Simulation summary

Compound & Symmetry & Case & Functional & Substitutional energy [eV] \\
\hline
Hf2IrSi2 & C2/m & Zn substituting for Si, 1 in 12 & r²SCAN & 0.98 \\